DFT results

FePd$_3$Cu in No. 63 | PBEsol | density of states N(E) averaged over approximately E$_F$ ± 0.2 eV 0.553 states/eV per atom | spin polarisation in the vicinity of the Fermi level -43.46 % | maximum local spin moment 3.237 μ_B